[hybrid DFT (HSE06)] GaGeSb2 [R-3m]: elastic constant C13 = 50.78 GPa, elastic constant C33 = 93.99 GPa, elastic constant C44 = 42.91 GPa, Poisson's ratio (Hill average) = 0.300, longitudinal speed of sound in a polycrystal = 3.978 km/s, transverse speed of sound in a polycrystal = 2.124 km/s
[BEEF-vdW] RuRhAl2 [P4/mmm]: elastic constant C13 = 125.5 GPa, elastic constant C33 = 332.6 GPa, elastic constant C44 = 116.9 GPa, Poisson's ratio (Hill average) = 0.258, longitudinal speed of sound in a polycrystal = 6.627 km/s, transverse speed of sound in a polycrystal = 3.784 km/s
[BEEF-vdW] BeZn4S5 [I-4m2]: elastic constant C13 = 57.09 GPa, elastic constant C33 = 107.8 GPa, elastic constant C44 = 48.90 GPa, Poisson's ratio (Hill average) = 0.281, longitudinal speed of sound in a polycrystal = 5.740 km/s, transverse speed of sound in a polycrystal = 3.167 km/s
[DFT (r2SCAN)] Au2Sn [I4/mmm]: elastic constant C13 = 88.78 GPa, elastic constant C33 = 212.2 GPa, elastic constant C44 = 17.99 GPa, Poisson's ratio (Hill average) = 0.406
[DFT-PBEsol] ZnIn2SiO6 [R3]: elastic constant C13 = 59.64 GPa, elastic constant C33 = 183.1 GPa, elastic constant C44 = 46.69 GPa, Poisson's ratio (Hill average) = 0.304, longitudinal speed of sound in a polycrystal = 5.816 km/s, transverse speed of sound in a polycrystal = 3.084 km/s
[hybrid DFT (HSE06)] Be2Zn3S4Se [I-4m2]: elastic constant C13 = 61.46 GPa, elastic constant C33 = 123.9 GPa, elastic constant C44 = 55.64 GPa, Poisson's ratio (Hill average) = 0.272, longitudinal speed of sound in a polycrystal = 5.987 km/s, transverse speed of sound in a polycrystal = 3.353 km/s
[DFT-PBEsol] KGeP [P63mc]: elastic constant C13 = 19.31 GPa, elastic constant C33 = 64.90 GPa, elastic constant C44 = 23.10 GPa, Poisson's ratio (Hill average) = 0.229, longitudinal speed of sound in a polycrystal = 4.829 km/s, transverse speed of sound in a polycrystal = 2.865 km/s
[rVV10] CaMgBiCl [R-3m]: elastic constant C13 = 24.78 GPa, elastic constant C33 = 64.04 GPa, elastic constant C44 = 24.00 GPa, Poisson's ratio (Hill average) = 0.278
[HISS] CaFe2Al3 [P4/mmm]: elastic constant C13 = 39.65 GPa, elastic constant C33 = 130.6 GPa, elastic constant C44 = 61.39 GPa, largest spin moment on one atom = 2.843 μB, Poisson's ratio (Hill average) = 0.198, longitudinal speed of sound in a polycrystal = 6.172 km/s
[HISS] PbAl2S4 [I422]: elastic constant C13 = 22.80 GPa, elastic constant C33 = 136.6 GPa, elastic constant C44 = 24.85 GPa, Poisson's ratio (Hill average) = 0.267, longitudinal speed of sound in a polycrystal = 4.393 km/s, transverse speed of sound in a polycrystal = 2.477 km/s
[rVV10] ZrVSe3Te [P3m1]: elastic constant C13 = 13.71 GPa, elastic constant C33 = 43.95 GPa, elastic constant C44 = 12.76 GPa, largest spin moment on one atom = 1.274 μB, Poisson's ratio (Hill average) = 0.271
[hybrid DFT (HSE06)] In3AsO4 [P6_3]: elastic constant C13 = 7.06 GPa, elastic constant C33 = 36.64 GPa, elastic constant C44 = 13.67 GPa, Poisson's ratio (Hill average) = 0.168, longitudinal speed of sound in a polycrystal = 2.298 km/s, transverse speed of sound in a polycrystal = 1.451 km/s
[hybrid DFT (HSE06)] RbZnInBr6 [P312]: elastic constant C13 = 8.89 GPa, elastic constant C33 = 14.51 GPa, elastic constant C44 = 5.00 GPa, Poisson's ratio (Hill average) = 0.320, longitudinal speed of sound in a polycrystal = 2.424 km/s, transverse speed of sound in a polycrystal = 1.246 km/s
[DFT-PBEsol] TaRhNi2 [I-4m2]: elastic constant C13 = 209.8 GPa, elastic constant C33 = 377.2 GPa, elastic constant C44 = 126.3 GPa, Drude plasma energy (mean over directions) = 4.013 eV, Drude plasma energy (in the basal plane) = 4.029 eV, Drude plasma energy (along c) = 3.981 eV
[DFT-PBEsol] ordered Zn0.25Cd0.75Te [R3m]: elastic constant C13 = 28.90 GPa, elastic constant C33 = 74.53 GPa, elastic constant C44 = 13.67 GPa, Poisson's ratio (Hill average) = 0.337, longitudinal speed of sound in a polycrystal = 3.308 km/s, transverse speed of sound in a polycrystal = 1.639 km/s
[DFT-PBEsol] CaSnTe2 [R-3m]: elastic constant C13 = 33.88 GPa, elastic constant C33 = 66.77 GPa, elastic constant C44 = 38.62 GPa, Poisson's ratio (Hill average) = 0.260, longitudinal speed of sound in a polycrystal = 3.742 km/s, transverse speed of sound in a polycrystal = 2.130 km/s
[AM05] Sc2O2Se [P-3m1]: elastic constant C13 = 86.93 GPa, elastic constant C33 = 233.8 GPa, elastic constant C44 = 87.81 GPa, Poisson's ratio (Hill average) = 0.268, longitudinal speed of sound in a polycrystal = 7.003 km/s, transverse speed of sound in a polycrystal = 3.940 km/s
[r²SCAN+D3(BJ)] Sr2CuZn [R3m]: elastic constant C13 = 12.64 GPa, elastic constant C33 = 31.01 GPa, elastic constant C44 = 6.66 GPa, Poisson's ratio (Hill average) = 0.329, longitudinal speed of sound in a polycrystal = 3.053 km/s, transverse speed of sound in a polycrystal = 1.542 km/s
[DFT (LDA)] LiGeP [P3m1]: elastic constant C13 = 14.87 GPa, elastic constant C33 = 55.31 GPa, elastic constant C44 = 12.90 GPa, Poisson's ratio (Hill average) = 0.246, longitudinal speed of sound in a polycrystal = 4.807 km/s, transverse speed of sound in a polycrystal = 2.789 km/s
[vdW-DF2] CdGeSe2 [P4/mmm]: elastic constant C13 = 23.53 GPa, elastic constant C33 = 97.24 GPa, elastic constant C44 = 21.54 GPa, Poisson's ratio (Hill average) = 0.266, longitudinal speed of sound in a polycrystal = 3.970 km/s, transverse speed of sound in a polycrystal = 2.241 km/s
[PBEsol+D3] LiCaP [P6_3/mmc]: elastic constant C13 = 27.10 GPa, elastic constant C33 = 77.90 GPa, elastic constant C44 = 51.20 GPa, Poisson's ratio (Hill average) = 0.162, longitudinal speed of sound in a polycrystal = 7.063 km/s, transverse speed of sound in a polycrystal = 4.484 km/s
[DFT-PBEsol] ordered Cd0.8Zn0.2Te [R3m]: elastic constant C13 = 28.78 GPa, elastic constant C33 = 73.17 GPa, elastic constant C44 = 13.35 GPa, Poisson's ratio (Hill average) = 0.339, longitudinal speed of sound in a polycrystal = 3.287 km/s, transverse speed of sound in a polycrystal = 1.621 km/s
[DFT (r2SCAN)] Ti2Co3Al [P4/mmm]: elastic constant C13 = 112.0 GPa, elastic constant C33 = 297.9 GPa, elastic constant C44 = 104.9 GPa, largest spin moment on one atom = 1.325 μB, Poisson's ratio (Hill average) = 0.260, longitudinal speed of sound in a polycrystal = 6.776 km/s
[DFT-PBEsol] In3Al2As3P2 [R3m]: elastic constant C13 = 37.09 GPa, elastic constant C33 = 127.3 GPa, elastic constant C44 = 28.45 GPa, Poisson's ratio (Hill average) = 0.287, Vickers hardness (empirical estimate) = 4.951 GPa, longitudinal speed of sound in a polycrystal = 4.898 km/s